## t-HfO2 (112) slab in vacuum (P42/nmc, 8 cation layers), hkl in the 3.6 × 3.6 × 5.2 Å cell setting, 4 H2O/36 Å² adsorbed on each face
one-shot HSE06 on r2SCAN+rVV10 orbitals and geometries results
remark: not checked against measurements; it may have no barrier to the lower form; some molecules are loosely bound and turn easily; sensitive to the arrangement of H; only metastable
Δ(E_vac − E_VBM) relative to the bare film (bulk VBM, mean of the two faces): 0.05 eV

## interstitial H in non-crystalline Ga-Zn oxide of metal ratio Ga:Zn = 1:2, charge +1, hydroxyl configuration, O coordinated to Ga at 1.97 Å and Zn at 1.98 Å, second-nearest O to H at 2.01 Å
r²SCAN results
remark: a learned potential made the glass; this method's wavenumbers just missed their lab check
harmonic vibrational frequency of the O-H stretch: 3499 cm^-1
d(O–H): 0.979 angstrom
Bader atomic charge of H: 0.60 e

## amorphous In-Ga-Zn oxide (In:Ga:Zn = 2:1:1), O atom (neighbours Zn at 1.96 Å (which has 4 O), In at 2.10 Å (6 O), In at 2.12 Å (5 O), In at 2.30 Å (6 O)), defect-free, quenched sample 4, 1 eV broadening, energy scale calibrated to ZnO's measured peak
LAK with a full core hole on r2SCAN geometries results
remark: such values missed their lab check; a learned potential made the glass
oxygen K-edge photoabsorption onset (defined by σ reaching 0.25 Mb): 531.86 eV
center of mass of the O K-edge XAS spectrum between 528 and 548 eV: 538.57 eV
O K-edge NEXAFS peak position (1st of 2): 533.3 eV
O K-edge absorption peak energy (2nd of 2 peaks): 537.5 eV

## TiCpCl3 adsorbed on Al-terminated Al3Ti(110)
detailed balance with unit sticking on r2SCAN+rVV10//rev-vdW-DF2 results
remark: the same calculation in rev-vdW-DF2 missed its lab check on binding energies; may include the slab's own magnetism
log₁₀ of the desorption rate coefficient in s⁻¹ at 200 °C: 5.5
log₁₀ of the desorption rate coefficient in s⁻¹ at 300 °C: 7.4
log₁₀ of the desorption rate coefficient in s⁻¹ at 400 °C: 8.7

## tungsten monocarbide (WC) (P-6m2), slip by 1/3[2-1-10] on (01-11)
PBEsol on r2SCAN geometries results
remark: not checked against measurements
unstable stacking fault energy γ_usf with in-plane relaxation also allowed: 2852 mJ/m²

## cobalt metal (Co) (P6_3/mmc), cleavage through a sheet of Sn on Co sites in the (0001) plane, Sn areal density 4.78 nm⁻², i.e. 1 per 4 in-plane primitive cells, uncharged cell, interlayer spacing 1.98 Å at the cut
PBEsol results
largest site magnetic moment with the two halves pulled rigidly apart by 0.25 Å: 1.72 Bohr magnetons
largest site magnetic moment with the two halves pulled rigidly apart by 0.45 Å: 1.75 Bohr magnetons
largest site magnetic moment with the two halves pulled rigidly apart by 0.51 Å: 1.76 Bohr magnetons
largest site magnetic moment with the two halves pulled rigidly apart by 0.65 Å: 1.77 Bohr magnetons
largest site magnetic moment with the two halves pulled rigidly apart by 0.9 Å: 1.78 Bohr magnetons
largest site magnetic moment with the two halves pulled rigidly apart by 1.4 Å: 1.79 Bohr magnetons

## MnP-type NiSi(010) with a flat, clean surface, 114 Å² surface cell
r²SCAN results
remark: not checked against measurements
k∥-conserving fraction of electron reflection: 1
share of reflected electrons that change band: 0.20

## addition channel of the gas-phase MoO2F2 + HCHO reaction leading to Mo(HCOO)(OH)F2
PBE0-D3(BJ)//ωB97X-D3(BJ) results
remark: not checked against measurements
enthalpy of the singlet transition state for step 2 of 2 relative to the separated reactants at 298 K: 161.2 kJ/mol

## the gas-phase reaction Ir(acac)(cod) + H2 → IrH(cod) + Hacac, acac: acetylacetonato, cod: 1,5-cyclooctadiene
PBE0-D3(BJ)//ωB97M-V results
remark: not checked against measurements; the saddle lies below the separated products; oxidative addition wasn't searched
single-step enthalpy barrier at 298 K from separated reactants: 100.3 kJ/mol

## the reaction AlI* + H* → Al* + HI* on Mo(111)
r2SCAN+rVV10//rev-vdW-DF2 results
remark: this method puts whole depositions too far uphill
ΔE of reaction with adsorbates at infinite separation: 1.85 eV

## substitutional Ta at the Si site 0.6 Å below the Co/Si-terminated CoSi(100) surface
rev-vdW-DF2 results
remark: this method missed its lab check on pure metals; the clean slab may be magnetic
E_sub (Ta replacing Si, solid Ta and Si as references): 0.84 eV

## beta-trisilicon tetranitride (P6_3/m), interstitial H atom, spin magnetic moments of 1 and 0 μB in charge states 0 and -1, respectively, metastable in charge state -1
r²SCAN results
remark: one charge is never the lowest (negative U)
mass-weighted atomic displacement between the relaxed 0 and -1 charge states: 2.93 amu^½ Å
ΔR_max between charge states 0 and -1: 0.73 angstrom

## amorphous mixed oxide of indium, gallium and zinc in the atomic proportions 2:1:3, O atom (bonded to 1 In, 1 Ga and 2 Zn at 1.84 to 2.19 Å) (the lower in coupling of 2 such), defect-free quenched configuration #2
HSE06 on r2SCAN geometries results
remark: such values missed their lab check; a learned potential made the glass
¹⁷O quadrupolar coupling constant C_Q: -1.51 MHz

## decomposition of *CH2OH to *CH2 and *OH over ScSi(010) terminated by both Sc and Si (lattice constants c < a < b)
harmonic transition-state theory on optB88-vdW//rev-vdW-DF2 results
remark: the same calculation in rev-vdW-DF2 missed its lab check on barriers
log10(kf/s⁻¹) at 200 °C: 8.0
log10(kf/s⁻¹) at 300 °C: 9.0
log10(kf/s⁻¹) at 400 °C: 9.7

## HF-mediated Si–N bond cleavage in the Si(NHSiH3)(NH2)2-NH2 cluster model of SiN_x in water, 3 extra explicit H2O, [etchant] = 1 M, associative pathway
ωB97M-V/C-PCM//B3LYP-D4 results
remark: this method missed its lab check; ωB97M-V's Si-N barriers are far below those from measured etch rates
Gibbs free energy barrier at 25 °C (largest rise from the reactants or any preceding minimum): 21.6 kJ/mol
log10 of the Eyring rate constant per bond (s⁻¹) at 25 °C and 1 M etchant: 9.0

## InGaZnO4 (amorphous, low density, 4.75 g/cm³), H atom (neighbours Ga at 1.59 Å (which has 3 O), Ga at 2.18 Å (4 O), In at 2.37 Å (5 O); nearest O at 2.50 and 2.73 Å) at an O vacancy holding one H (charge -1; as H on metal; the missing O was bonded to 1 In, 2 Ga and 1 Zn; nearest metals Ga at 1.9 Å, Ga at 2.2 Å, In at 2.3 Å, Ga at 2.9 Å and Zn at 3.0 Å)
HSE06 on r2SCAN geometries results
remark: such values missed their lab check, which had only other elements; a learned potential made the glass; metals trap two of the electrons, and in HSE06 such forms are almost never as stable as charge +1
²H NMR quadrupolar coupling parameter C_Q: 0.076 MHz
quadrupole asymmetry parameter η: 0.23

## bond scission in CCHCO* to give CHC* and CO* on Ir(111) with a pre-existing CH3C adlayer of density 4.8 nm⁻², A = 1.03 nm²
optB88-vdW//rev-vdW-DF2 results
remark: the same calculation in rev-vdW-DF2 missed its lab check on clean surfaces' barriers
reaction barrier measured from the adsorbed reactant: 0.89 eV
reverse barrier referenced to the products adsorbed separately: 0.92 eV
transition-state energy relative to that on the clean surface, both referenced to the gas phase: 0.44 eV

## amorphous mixed oxide of indium, gallium and zinc in the atomic proportions 1:1:2, In atom (with a share of the trapped electrons; neighbours O at 2.12, 2.20, 2.35, 2.39 and 2.44 Å; nearest metal In at 2.74 Å; 2.7 Å from the defect) at interstitial H (charge -1; as a hydroxyl; nearest metals Ga at 2.4 Å, In at 2.7 Å, In at 2.8 Å, Zn at 3.0 Å and In at 3.0 Å)
LAK ΔSCF on r2SCAN geometries results
remark: not checked against measurements; a learned potential made the glass; it may ionize in a larger cell; metals trap two of the electrons, and in HSE06 such forms are almost never as stable as charge +1; includes a lasting rearrangement of the glass; without the cell's charged background, about 0.2 eV higher per unit of positive charge
In 3d binding energy relative to the average for indium in the defect-free film: -0.19 eV

## single copper adatom on copper (111) with ruthenium on a quarter of the top-layer lattice sites
PBEsol results
remark: the same calculation in r2SCAN+rVV10 missed its lab check on metal adatoms; the added element's arrangement is assumed
adatom adsorption energy, E_ads = E(slab+atom) − E(slab) − E(atom): -3.238 eV

## a 5-layer stack of WS2 in AbA CaC AbA BcB CaC stacking, sites lettered from the bottom, anions in capitals
rev-vdW-DF2 results
remark: not checked against measurements
interlayer spacing between layers 1 and 2 from the bottom (nearest atomic planes): 3.051 angstrom
interlayer spacing between layers 2 and 3 from the bottom (nearest atomic planes): 3.050 angstrom
interlayer spacing between layers 3 and 4 from the bottom (nearest atomic planes): 3.050 angstrom
interlayer spacing between layers 4 and 5 from the bottom (nearest atomic planes): 3.051 angstrom

## the reaction C2H2* → 2 CH* on Mo/N-terminated β-Mo2N(001)
rev-vdW-DF2 results
length of the breaking C-C bond at the TS: 1.88 angstrom
magnitude of the TS imaginary frequency with the slab atoms held fixed: 372 cm^-1
net charge on the adsorbate at the saddle point (Bader partitioning): -1.16 e
zero-point vibrational energy correction to the forward reaction barrier: -0.04 eV

## carbon (C) (Fd-3m), substitutional Ni
HSE06 results
remark: this method missed its lab check on levels
full width at half maximum of the emission band at 300 K for electron capture at charge +1: 0.40 eV

## CoH(PF3)* → Co(PF3)* + H* on Al/Co-terminated CoAl(110)
r2SCAN+rVV10//rev-vdW-DF2 results
remark: this method puts whole depositions too far uphill; a ligand is bound by another atom than usual; the energy of spin polarization is rev-vdW-DF2's; the program warned about an electronic state; the slab's lower magnetic state isn't used
ΔE of reaction with adsorbates at infinite separation: -0.07 eV

## an adatom of H on free-standing monolayer SnS (puckered)
r2SCAN+rVV10 results
remark: not checked against measurements
neutral defect formation energy referenced to H2 gas: 1.29 eV